{"compound": "Sr2Te3", "space_group": "P-1, No. 2", "method": "HSE", "theoretical Eg [eV]": 1.21}